First-principles data

Calculations on the gas-phase dissociation MoO2(acac)2 → MoO(acac)2 + O (acac: acetylacetonato) with PBE0-D3(BJ)//ωB97X-D3(BJ) (remark: not checked against measurements) yield a dissociation energy at 0 K of 5.25 eV.
With RPBE//rev-vdW-DF2, we obtain for CH3NH(ads) on nitrogen-terminated ε-TaN(10-11) (remark: the same calculation in rev-vdW-DF2 missed its lab check) a formation energy relative to CH4(g), NH3(g) and H2(g) of -0.21 eV.
With B2GP-PLYP-D3(BJ)//ωB97X-D3(BJ), we obtain for the gas-phase ion-pair formation e⁻ + AlMe2(SMe) → AlMe(SMe)⁺ + CH3⁻ + e⁻ (remark: not checked against measurements) a thermodynamic threshold energy at 0 K of 9.90 eV.
With optB88-vdW//rev-vdW-DF2, we obtain for dissociation of adsorbed cyclo[CCHCHCHCH] into cyclo[CCCHCHCH]* and H* on Al/Co-terminated CoAl(110) (remark: the same calculation in rev-vdW-DF2 missed its lab check) a forward activation barrier from the adsorbed reactant of 0.46 eV.
With ωB97M-V//ωB97X-D3(BJ), we obtain for gaseous MoCl2(NH2)⁻ (anion of: amidodichloromolybdenum) a spin multiplicity of the ground state of 5.
Calculations on an isolated pair of neutral Ne and Y atoms (lowest electronic state found, positive if the Y end is positive) with scalar-relativistic r2SCAN yield a dipole at 1.8 Å internuclear separation of -1.96 D, a dipole at 2 Å internuclear separation of -2.31 D, a dipole at 2.2 Å internuclear separation of -1.74 D, a dipole at 2.4 Å internuclear separation of -1.53 D, a dipole at 2.6 Å internuclear separation of -1.30 D and a dipole at 2.8 Å internuclear separation of -1.05 D.
Calculations on a Zn atom (bonded to 5 O at 1.97 to 2.19 Å) in amorphous phase of In-Ga-Zn-O with 2:2:1 cation stoichiometry (defect-free quenched configuration #6) with HSE06 on r2SCAN geometries (remark: such values missed their lab check; a learned potential made the glass) yield a ⁶⁷Zn quadrupole coupling constant (C_Q) of -9.9 MHz.
With r2SCAN meta-GGA, we obtain for an In atom (bonded to 5 O; 3.33 Å from the defect) at an O vacancy (charge +2; the missing O was bonded to 2 In and 2 Zn; nearest metals In at 2.4 Å, Zn at 2.5 Å, Zn at 2.5 Å, In at 2.7 Å and Zn at 3.0 Å) in amorphous phase of In-Ga-Zn-O with 5:1:3 cation stoichiometry (remark: such values missed their lab check, which had only other elements; a learned potential made the glass) a ¹¹⁵In C_Q of 245 MHz and an electric field gradient asymmetry parameter of 0.71.
Calculations on the isolated neutral Ag–Pt diatomic system (lowest state found, head-on (180° c.m. scattering), c.m. energies) with scalar-relativistic CCSD(T) (remark: not checked against measurements) yield a distance of closest approach r0 at E = 300 eV of 0.985 Å.
Calculations on a 4-layer stack of InSe in AbbA BccB CbbC BaaB stacking (sites lettered from the bottom, anions in capitals) with rev-vdW-DF2 (remark: not checked against measurements) yield a vertical distance between the adjacent surface atomic planes of layers 1 and 2, counted from the bottom of 3.003 Å, a vertical distance between the adjacent surface atomic planes of layers 2 and 3, counted from the bottom of 3.073 Å and a vertical distance between the adjacent surface atomic planes of layers 3 and 4, counted from the bottom of 3.005 Å.
With r2SCAN meta-GGA, we obtain for a nearest-neighbor F_i–Al_Si pair in elemental silicon (charge 0, C1 symmetry, atom: the defect's F, with 1 Si and 1 Al as neighbours) a Si–F–Al bond angle of 173 deg.
With rev-vdW-DF2, we obtain for the reaction IrHF5* → IrF5* + H* on Al/Ir-terminated IrAl(110) an iridium-hydrogen distance in the activated complex (bond being broken) of 2.19 Å, a magnitude of the imaginary vibrational wavenumber at the saddle point, slab kept rigid of 166 1/cm, a Bader charge on the adsorbate in the transition state (net) of -2.56 e and a ZPE correction to Ea,fwd of -0.04 eV.
Calculations on the 180° wall between polar domains on the (31-40) plane of wurtzite ZnS (IDB* wall with one kink per 3.5 unit cells, moving by kink propagation, +4% biaxial strain in the basal plane) with LDA on r2SCAN+rVV10 geometries (remark: not checked against measurements) yield a domain wall energy per unit area of 140 mJ/m² and an activation energy per unit area for moving the entire domain wall one step of 55.4 mJ/m².
Calculations on the isolated neutral Zn–La diatomic system (lowest-energy electronic solution found, classical scattering integral over the repulsive part of the pair potential, energy as ECM) with scalar-relativistic r2SCAN (remark: not checked against measurements) yield a diffusion cross-section Q⁽¹⁾ at E = 100 eV of 4.59 Å², a diffusion cross-section Q⁽¹⁾ at E = 300 eV of 2.87 Å², a diffusion cross-section Q⁽¹⁾ at E = 1000 eV of 1.62 Å² and a diffusion cross-section Q⁽¹⁾ at E = 3000 eV of 0.862 Å².
Calculations on H⁺ fragment ion production via e⁻ + C2H3 → C2H2 + H⁺ + 2e⁻ in the gas phase (parent molecule: vinyl radical) with ωB97M-V//ωB97X-D3(BJ) (remark: not checked against measurements) yield a thermodynamic threshold energy at 0 K of 14.98 eV.
With optB86b-vdW, we obtain for a 3-layer stack of WSi2N4 in AbBcBbA BaAcAaB AbBcBbA stacking (stacking listed bottom to top, anions in uppercase) (remark: not checked against measurements) a vertical distance between the adjacent surface atomic planes of layers 1 and 2, counted from the bottom of 2.886 Å and a vertical distance between the adjacent surface atomic planes of layers 2 and 3, counted from the bottom of 2.886 Å.
Calculations on 3R-stacked bilayer MoS2 (AbA BcB) (8 GPa out-of-plane compression, bottom-to-top site notation, anions capitalized) with optB86b-vdW (remark: not checked against measurements) yield a potential step (top vacuum minus bottom vacuum) of -142.0 mV, a rigid-layer shear (C) mode frequency of 42.4 1/cm, a rigid-layer breathing mode frequency of 72.5 1/cm, a valence band splitting at the K point (top two bands) of 164 meV and a ΔV (electrostatic potential averaged over atomic sites, top layer − bottom layer) of -137.8 mV.
Calculations on a surface O atom (bonded to 3 Y; 0.6 Å below the surface's top heavy atom; one of 9 alike) of hydroxylated bixbyite Y2O3(111), with 3.1 bridging OH per nm² with HSE06 ΔSCF on r2SCAN+rVV10 geometries (remark: its lab check passed, but had no case like this) yield an O 1s binding energy (referenced to the vacuum level, calibrated to one measured line) of 532.45 eV and an O 1s binding energy shift relative to the substrate peak of -0.35 eV.
With r2SCAN+rVV10, we obtain for dicarbonyl(methylcyclopentadienyl)(nitrosyl)molybdenum adsorbed on bare Cu(111) (0.88 nm² cell) a nearest-neighbour distance from the molecule's C to surface Cu of 1.95 Å, a nearest-neighbour distance from the molecule's Mo to surface Cu of 2.84 Å, a largest Mo-C bond stretch on adsorption of 8 % and a Q_Bader(adsorbate) of -0.22 e.
Calculations on a freestanding ZrO2 membrane with (100) faces and 8 cation layers, derived from the tetragonal P42/nmc polymorph (hkl in the 3.6 × 3.6 × 5.2 Å cell setting, O → 2 Cl substitution at a coverage of 1 per 37 Å² on each surface) with r2SCAN+rVV10 (remark: not checked against measurements) yield an average net cation charge from Bader analysis in cation layer 1 from the surface, mean of both surfaces of 2.60 e, an average net cation charge from Bader analysis in cation layer 2 from the surface, mean of both surfaces of 2.67 e, an average net cation charge from Bader analysis in cation layer 3 from the surface, mean of both surfaces of 2.68 e and an average net cation charge from Bader analysis in cation layer 4 from the surface, mean of both surfaces of 2.69 e.
Calculations on Ge_Cd in wurtzite cadmium monosulfide (P6_3mc) with r2SCAN+rVV10 yield a Q_Bader(Ge), q = +2 of 1.46 e, a Q_Bader(Ge), q = +1 of 1.10 e and a Q_Bader(Ge), q = 0 of 0.91 e.
With ωB97M-V//ωB97X-D3(BJ), we obtain for the gas-phase ion-pair formation e⁻ + GaMe2Cl → GaMeCl⁺ + CH3⁻ + e⁻ (remark: not checked against measurements) a thermodynamic threshold energy at 0 K of 10.10 eV.
Calculations on the reaction O-H* + ZrCl4 → O-ZrCl3* + HCl (first ligand exchange) on Ge(100)-(2×1) with one OH and one H per dimer, all OH on the same side of the dimer row (A = 1.28 nm² per surface cell) with transition-state theory on r2SCAN+rVV10 (remark: this method missed its lab check on barriers) yield a log10 of the surface reaction rate constant in s⁻¹, starting from the adsorbed state, at 100 °C of 2.7, a log10 of the surface reaction rate constant in s⁻¹, starting from the adsorbed state, at 200 °C of 4.9, a log10 of the surface reaction rate constant in s⁻¹, starting from the adsorbed state, at 300 °C of 6.3 and a log10 of the surface reaction rate constant in s⁻¹, starting from the adsorbed state, at 400 °C of 7.3.
With r2SCAN+rVV10, we obtain for the reaction [C4H10O3P]* + Ru(tmm)(CO)3 → [C4H10O3P]Ru(tmm)(CO)2* + CO (Ru(tmm)(CO)3 = tricarbonyl(trimethylenemethane)ruthenium) at a full inhibitor layer of butylphosphonic acid (bound by BuPO3H2 + OH* → PC4H10O3* + H2O; 0.7 per nm²) on methylated amorphous SiO2 (a model of SiOCH), with 2.8 Si-CH3 and 1.4 OH per nm² (1.45 nm² cell) (remark: not checked against measurements; one patch of a glass that a learned potential made; the slab may have a lower form) a reaction energy from the separated reactants to the adsorbed products of 1.05 eV and a reaction energy from the separated reactants to the separated products of 1.11 eV.